r2SCAN+rVV10 on rescaled PBEsol geometries run on Ir in #225, [1-12] step on the (110) surface, unreconstructed, one layer high, from the vicinal (7 5 -1) surface with terraces 6.6 Å wide (remark: rough, as it depends on the slab's thickness; such dipoles came out smaller than the few measured ones) finished: step dipole moment per period (positive if it lowers the work function) = -0.039 D
RPBE on rescaled PBEsol geometries run on TiN in #225, open step edge running parallel to [11-2] on N-terminated (111) terraces, unreconstructed, one layer high, from the vicinal (243) surface with terraces 8.9 Å wide, lowest-energy edge termination in PBEsol at midway chemical potentials, whose least coordinated atom is N with 3 neighbours, with 1 fewer N atom per period than the crystal and its terraces would have (remark: such dipoles came out smaller than the few measured ones) finished: step dipole moment per period (positive if it lowers the work function) = 2.517 D
DFT (PBEsol) run on Pt in #225, close-packed B-type step (triangular microfacet) on the (111) surface, unreconstructed, one layer high, from the vicinal (331) surface with terraces 5.6 Å wide (remark: such dipoles came out smaller than the few measured ones) finished: step dipole moment per period (positive if it lowers the work function) = 0.171 D
DFT (PBEsol) run on Ni in #225, [010] step on the (100) surface, unreconstructed, one layer high, from the vicinal (701) surface with terraces 12.1 Å wide (remark: such dipoles came out smaller than the few measured ones) finished: step dipole moment per period (positive if it lowers the work function) = 0.188 D
r2SCAN+rVV10 on rescaled PBEsol geometries run on Co in #194, [-12-10]-oriented step edge, as found on vicinal surfaces inclined toward (0001), on the (10-11) face, unreconstructed, terrace ending in a close pair of planes, one layer high, from the vicinal (20-23) surface with terraces 10.0 Å wide, second lowest-energy edge termination in PBEsol, whose least coordinated atom is Co with 7 neighbours (remark: such dipoles came out smaller than the few measured ones) finished: step dipole moment per period (positive if it lowers the work function) = 0.082 D
RPBE on rescaled PBEsol geometries run on NiSi2, open step edge parallel to [11-2] between (111) terraces, fluorite structure, unreconstructed, terrace ending in a whole Si-Ni-Si layer, one layer high, from the vicinal (375) surface with terraces 9.5 Å wide, second lowest-energy edge termination in PBEsol at midway chemical potentials, whose least coordinated atom is Si with 5 neighbours, stoichiometric (remark: such dipoles came out smaller than the few measured ones) finished: step dipole moment per period (positive if it lowers the work function) = -0.345 D